Computed values

formula & symmetry & system & functional & remark & surface formation energy [J/m²] \\
\hline
tetragonal CeCoSb2 & P4/nmm & (100) face, 8.6 Å thin film & PET-OMat-S (machine-learned potential) & - & 0.76 \\
monoclinic Zn2Cr3O8 & C2/m & (100) face, 14.2 Å thin film & rMS-RPBEl & doubtful: it includes the strain energy of another functional's geometry & 0.34 \\